Computed values

Task: estimate the ωB97M-V//r2SCAN+rVV10 result for bis(ethylbenzene)molybdenum adsorbed on a full inhibitor layer of bis(dimethylamino)dimethylsilane (bound by SiMe2(NMe2)2 + H* → SiC4H12N* + C2H7N; 2.1 per nm²), less one molecule per cell, on a-SiO2 slab with 4.1 surface OH per nm² (1.45 nm² cell) (remark: not checked against measurements; one patch of a glass that a learned potential made; the reference layer relaxed to a lower form; the slab has a lower form).
Answer: adsorption energy of the intact molecule, negative when bound -1.05 eV